Crystal	Symmetry	Method	Remark	Computed onset above band gap [eV]	Onset of direct absorption at 10 per μm [eV]	Direct absorption at 589 nm [per μm]	Efficiency of an ideal solar cell 0.5 μm thick by direct absorption [%]
PbFCl-type NdSF	-	r²SCAN shifted to the HSE06 gap	4f levels left out	0.47	4.54	0.00	9.7
CsRb3Ag2Sb2	Pm	r²SCAN+rVV10 shifted to the HSE06 gap	-	0.37	2.40	1.3	18.9
NpLi2Rb2Se4	No. 12	r²SCAN+rVV10 shifted to the HSE06 gap	-	0.14	3.00	0.00	12.7
Co3Li5O8	No. 12	r²SCAN+U shifted to the HSE06 gap	-	0.05	2.51	0.00	15.6
SnCuLaSe3	No. 11	r²SCAN+rVV10 shifted to the HSE06 gap	-	0.46	2.66	2.3	17.1
Ho7FeI12	R-3	r²SCAN+rVV10 shifted to the HSE06 gap	4f levels left out	0.08	2.23	5.3	13.8
aluminum phosphide	No. 136	r²SCAN shifted to the HSE06 gap	-	1.04	3.92	0.00	1.3
UHgTl2I6	No. 1	r²SCAN+U shifted to the HSE06 gap	-	0.11	4.18	0.00	11.7
RbBaVSe4	P21/m	r²SCAN+rVV10 shifted to the HSE06 gap	-	0.15	2.40	1.9	19.6
Sb2AsSe2	No. 12	r²SCAN+rVV10 shifted to the HSE06 gap	-	0.23	1.39	23	5.2
Hf2CrNa2S6	No. 12	r²SCAN shifted to the HSE06 gap	-	0.10	1.67	12	27.5
MgRb2Po2	No. 72	r²SCAN shifted to the HSE06 gap + spin-orbit coupling	-	0.07	2.98	3.6	26.1
KCuAuBr6	P1	r²SCAN+rVV10 shifted to the HSE06 gap	-	0.14	2.22	0.28	19.6
SnMo(PO4)2	C2/m	r²SCAN+U shifted to the HSE06 gap	-	0.36	3.89	0.23	9.0
In3O3N	No. 166	r²SCAN shifted to the HSE06 gap	-	0.98	3.16	0.21	10.2
MnCa3N3	No. 63	r²SCAN shifted to the HSE06 gap	-	0.43	2.35	4.3	17.7
NbCu2CsTe4	No. 33	r²SCAN+rVV10 shifted to the HSE06 gap	-	0.27	2.26	3.9	21.4
PaNaOSe2	No. 63	r²SCAN shifted to the HSE06 gap	-	0.02	2.01	16	27.7
Sn3S4	No. 12	r²SCAN+rVV10 shifted to the HSE06 gap	-	0.01	1.59	25	23.9
Pr2TmCuS5	Cmc21	r²SCAN shifted to the HSE06 gap	4f levels left out	0.39	1.52	6.3	23.5
AgGdBaSe2S	No. 63	r²SCAN+rVV10 shifted to the HSE06 gap	-	0.54	3.33	0.00	6.7
IrHgSr2O6	No. 148	r²SCAN shifted to the HSE06 gap	-	0.28	2.08	12	21.2
Hf2ZrSe6	C2/m	r²SCAN+rVV10 shifted to the HSE06 gap	-	0.98	2.12	9.0	13.8
Bi2OSe2	No. 36	r²SCAN+rVV10 shifted to the HSE06 gap	-	0.31	2.30	3.7	20.2